According to HSE06 hybrid DFT, the nitrogen-scandium pair (N_O–Sc_Hf) in monoclinic HfO2 [P2_1/c, #14] (charge -1, spin 1/2, on the O site with 4 Hf at a mean 2.20 Å, about C1 symmetry, nucleus: O with 3 Hf at 2.11 to 2.23 Å and 1 Sc at 2.22 Å, 2.75 Å from the atom with the most spin) (remark: this charge is never the stable one) has a ¹⁷O isotropic hyperfine coupling constant of -9.25 MHz, a uniaxial hyperfine constant b of the oxygen-17 nucleus (A∥ = a + 2b) of -4.69 MHz, a ¹⁷O NQCC of -0.78 MHz, a quadrupolar asymmetry parameter η_Q of 0.79, a spin density integrated over the atom's Voronoi cell of 0.026 electrons and an integrated s spin density inside the atomic PAW sphere of 0.001 electrons.
At the HSE06 hybrid DFT level, P on Si's site with added H near the interface of Si3N4 on Si(001) (9.3 Å into the Si from interface 1) (remark: one site in one model; the passivant doesn't stay bonded at the defect; not checked against measurements) shows a BE relative to gas-phase atomic H (E_F − E_V = 0 in Si, positive = favorable binding) of 1.04 eV.
At the HSE06 hybrid DFT level, I on C's site in C [Fd-3m] (charge +2, 1 unpaired electron) (remark: from a small supercell, whose images affect the defect strongly) shows an on-site IFC of I (softest axis) of 43.6 eV/Å², an intermediate principal value of the onsite force-constant tensor Φ_ii of the iodine atom of 53.5 eV/Å² and an on-site spring constant k_max of iodine in the direction of greatest stiffness of 54.1 eV/Å².
At the rev-vdW-DF2//r2SCAN+rVV10 level, the reaction La* + 3 Cl* + 3 Hacnac(g) → La vacancy + La(acnac)3(g) + 3 HCl(g) (acnac = 4-iminopent-2-en-2-olate) at a top La atom (originally bonded to 8 Cl) on LaCl3(10-10) (1.96 nm² cell) (remark: r2SCAN+rVV10 missed its lab check on which materials etch) shows an energy of the overall reaction per atom removed of 4.84 eV.
At the r2SCAN meta-GGA level, vacancy-compensated Sr-doped Hf0.5Zr0.5O2 in the antipolar Pbca structure, 3.12% Sr on cation sites, 1.56% V_O on O sites (in-plane lattice fixed to the polar phase's (111) plane at +1% biaxial strain, most stable orientation of this phase, one Zr16Hf15SrO63 special quasirandom structure) (remark: not checked against measurements) shows a shortest lattice parameter of the pseudocubic cell of 5.071 Å, a pseudocubic lattice parameter b_pc, with a_pc ≤ b_pc ≤ c_pc of 5.126 Å and a pseudocubic long-axis length of 5.292 Å.
At the HSE06 hybrid DFT level, a selenium-on-phosphorus substitution (Se_P) in InAlP2 [P-4m2, #115] (remark: a further charge may be stable; this method missed its lab check) shows a highest stable charge state of 1 e and a minimum stable charge state of 0.00 e.
According to DD-PBE0 on HSE06 geometries, the scandium-zirconium pair (Sc_Al–Zr_Al) in wurtzite AlN (charge -1, spin 1, about Cs symmetry, nucleus: Sc with 4 N at 2.07 to 2.13 Å, part of the defect, 2.79 Å from the atom with the most spin) (remark: not checked against measurements) has an e²qQ/h of ⁴⁵Sc of -13.9 MHz.
At the PBE0-D3(BJ)/SMD//B3LYP-D4 level, the rupture of the In–O linkage of In(OH)2(H2O)–OSi(OH)3 (a molecular model of indium silicate) on reaction with HCl in water (pathway with the new ligand coordinating to the metal first, 3 additional explicit waters, preformed etchant complex at 1 mol/L) (remark: this method missed its lab check; includes the metal's uptake of water; the metal may hold too few waters; forms with a further bridge, which can be much lower, were left out) shows a Gibbs energy change ΔG for forming the prereaction complex from the separated reactants at 25 °C of -66.7 kJ mol⁻¹, a Gibbs free energy of the first transition state (In-Cl bond formation) relative to the separated reactants at 25 °C of -42.9 kJ mol⁻¹, a Gibbs free energy at 25 °C of intermediate Int1 (after the metal binds a new ligand other than water, before bond cleavage) referenced to the infinitely separated reactants of -79.5 kJ mol⁻¹, a ΔG(separated reactants → TS2) at 25 °C with 2 H transfers in TS2 of -61.9 kJ mol⁻¹, a ΔG of the second intermediate vs. separated reactants (bond intact, new ligand other than H2O on the metal, 25 °C) of -68.5 kJ mol⁻¹ and a ΔG‡ for In-O bond cleavage via TS3 measured from the separated reactants at 25 °C of -56.5 kJ mol⁻¹.
At the LC-ωPBE-D3(BJ)/SMD//B3LYP-D4 level, the aqueous cleavage of the Si-N bond of Si(SiH3)2(NH2)-NHSiH3 (a cluster model of silicon-rich nitride) by OH⁻ (3 further explicit waters, etchant at 1 mol/L, associative path) (remark: this method missed its lab check; ωB97M-V's Si-N barriers are far below those from measured etch rates) shows a free energy of activation ΔG_act (25 °C, max. rise from reactants or any prior minimum) of 66.1 kJ mol⁻¹ and a log10 of the pseudo-first-order Eyring rate constant per bond in s⁻¹ at 25 °C and 1 mol/L etchant of 1.2.
At the HSE06 hybrid DFT level, a Ge dangling bond (backed by three Ge) with N in place of the Ge near the interface of GeO2 on Ge(001) (0.8 Å into the Ge from interface 1) (remark: one site in one model; shallow levels aren't counted) shows a charge state stable for all Fermi levels in the Ge band gap of 0.00 e.
According to r2SCAN+rVV10//rev-vdW-DF2, MoBr3 surface species on a Mo5Si3(110) slab with silicon termination (remark: the same calculation in rev-vdW-DF2 missed its lab check on binding energies) has an adsorption Gibbs free energy ΔG_ads(T, p) at T = 200 °C and p = 10 Pa, harmonic approximation of -3.62 eV, an adsorption Gibbs free energy ΔG_ads(T, p) at T = 300 °C and p = 10 Pa, harmonic approximation of -3.31 eV and an adsorption Gibbs free energy ΔG_ads(T, p) at T = 400 °C and p = 10 Pa, harmonic approximation of -3.01 eV.
At the r2SCAN+rVV10 level, initially clean m-WO3(001) with an adsorbed HBr density of 0.9 × 10¹⁴ cm⁻² (cell area 1.08 nm²) shows a mean Bader charge per added bromine atom bonded to 1 W of -0.51 e and a mean Br-W bond length for added Br bonded to 1 W of 2.699 Å.
According to r2SCAN on r2SCAN+rVV10 geometries, a surface O atom (bonded to H and 2 Zn; accepting an H bond from O; 0.1 Å above the adsorbate-free surface's top heavy atom; one of 2 alike) beside intact adsorbed HfCp(NMe2)3 on hydroxylated wurtzite ZnO(0001), with 5.6 bridging OH per nm² (coverage 0.92 per nm²) (remark: the slab has an unscreened polarization field; partly dissociated, with a bond stretched by over 18%; a bond of the surface opens) has a ground-state Bader charge of O of -1.29 e.
According to finite-field PBEsol, those unreacted Si-H bonds that were held in place (7 per cell) around the step Si-H* + BCl3 → Si-BCl2* + HCl on H-terminated Si(100)-(2×1) (one H per dimer atom) (simulation cell of 1.2 nm²) (remark: not checked against measurements; each bond is taken as a local mode) has a total IR intensity of their stretching modes before the reaction step (electric field normal to the surface) of 95 km/mol.
According to PBE0-D3(BJ)/SMD//B3LYP-D4, the aqueous cleavage of the Si-Sb bond of SiF3-SbH2 (a cluster model of antimony-doped silicon) by OH⁻ (3 further explicit waters, etchant at 1 mol/L, associative path) (remark: this method missed its lab check; no saddle was found, so a constrained structure stands in for it) has a free energy of TS1 (Si–O formation with H transfer) relative to the isolated reactants at 25 °C of 36.3 kJ mol⁻¹.
At the r2SCAN+rVV10 level, the reaction GeH3Cl(g) → GeH3* + Cl* (dissociative adsorption; the two halves go to facing atoms of two dimer rows) at whichever two nearby dimer atoms give the lowest path (bare Ge and bare Ge) on clean Ge(001)-(2×1) (surface supercell of 2.56 nm²) shows a ZPE correction to the adsorption energy of the unreacted adsorbed state of 0.02 eV and a ZPE correction to the reaction energy, separated reactants → product of 0.01 eV.
According to HSE06 hybrid DFT, a sodium-on-gallium substitution (Na_Ga) in β-Ga2O3 [C2/m, #12] (6-fold O-coordinated Ga site, mean distance 2.00 Å, total magnetic moment 1 μB for q = -1 and 0 μB for q = -2) (remark: such energies were too low in their lab check) has a vertical emission energy for radiative electron capture at charge state -1 of 1.48 eV and a vertical defect-to-conduction-band transition energy, initial charge -2 of 3.71 eV.
According to LAK on r2SCAN geometries, an In atom (neighbours O at 2.07, 2.11, 2.21, 2.21 and 2.29 Å; nearest metal Zn at 3.32 Å; 5.21 Å from the defect) at an O vacancy holding one H (charge 0; as H on metal; the missing O was bonded to 2 In, 1 Ga and 1 Zn; nearest metals Zn at 1.9 Å, Ga at 2.0 Å, In at 2.5 Å, In at 3.0 Å and In at 3.6 Å) in amorphous indium gallium zinc oxide with an atomic ratio of In:Ga:Zn = 3:2:1 (remark: a learned potential made the glass; it may ionize in a larger cell; this form is never the stable one in HSE06) has a local s spin magnetization inside the PAW sphere of 0.018 electrons, a n_p↑ − n_p↓ within the atomic PAW sphere of 0.006 electrons and a d spin density integrated over the atom's PAW sphere of 0.000 electrons.
At the TASK on r2SCAN geometries level, heavily doped InGaZnO4 (R3m) in which 1.4×10²¹ selenium atoms per cm³ replace 11.1% of the gallium atoms (non-SOC calculation, crystal with distinct Ga and Zn layers, ordered array of charge-neutral dopants, local symmetry C_s, undoped lattice constants from r2SCAN) (remark: not checked against measurements; another form is close in energy, and other methods may prefer it) shows a scattering potential of the dopant for conduction electrons (product of cell volume and r.m.s. matrix element, wave vector change 0.73 Å⁻¹, 1.51 eV from the band edge) of 100 eV Å³.
According to optB88-vdW//rev-vdW-DF2, the reaction AlCl3* → AlCl2* + Cl* on Al-terminated γ-TiAl(110) precovered with 6.6 I per nm² (A = 1.37 nm²) (remark: the same calculation in rev-vdW-DF2 missed its lab check on clean surfaces' barriers; the barrier may be far too high, as the path may not begin at the reactant's lowest pose; the surface itself rearranges; may include a further rebuilding of the surface; any barrier to entering the layer is left out) has an E_TS relative to the gas-phase reactant of 0.05 eV.
At the level of a collision-limit estimate on CCSD(T)//PBE0-D3(BJ), the gas-phase reaction WCl5(NCMe) → WCl5 + MeCN (NCMe: acetonitrile) (remark: not checked against measurements; spin-orbit coupling is treated only roughly) shows an upper bound on log10(k∞/s⁻¹) at 200 °C of 9.2, an upper bound on log10(k∞/s⁻¹) at 300 °C of 10.6 and an upper bound on log10(k∞/s⁻¹) at 400 °C of 11.6.
According to HSE06 on r2SCAN geometries, an ordered alloy formed by replacing 1 out of every 4 Ga atoms with Sc in GaN [P6_3mc, #186] (wurtzite-type, uncharged Ga3ScN4 cell with P3m1 symmetry, Sc ordered into full (0001) monolayers, shear plane (10-10), shear direction [-12-10], stress-free in all other components) (remark: not checked against measurements; a metastable form, as the cell has a lower one with no load; earlier instabilities weren't tested) has an ideal shear strength (estimated at the r2SCAN peak strain) of 14.1 GPa.
According to r2SCAN-D4/SMD//B3LYP-D4, OH⁻-induced Si–N bond scission at the Si(NH2)2-NH unit of the silicon nitride model ring Si(NH2)2NH(SiH2NH)3 in water (1 M etchant, 3 more waters treated explicitly, associative channel, distinct from the lowest-lying path found) (remark: this method missed its lab check; ωB97M-V's Si-N barriers are far below those from measured etch rates) has a free energy of activation ΔG_act (25 °C, max. rise from reactants or any prior minimum) of 73.9 kJ mol⁻¹.
At the r2SCAN meta-GGA level, an arsenic-on-silicon substitution adjacent to a vanadium-on-silicon substitution in 4H-SiC [P6_3mc, #186] (Si(h) and Si(k) sites, total magnetization 0 μ_B (q = +2) and 1 μ_B (q = +1)) (remark: the pair isn't bound at some charges; such energies were too low in their lab check) shows a vertical emission energy for radiative electron capture at charge state +2 of 1.82 eV, a vertical defect-to-conduction-band transition energy, initial charge +1 of 2.42 eV, a vertical emission energy for radiative capture of a hole by the defect in charge state +1 of 0.18 eV and a Franck-Condon photoionization energy for hole release from charge +2 of 0.79 eV.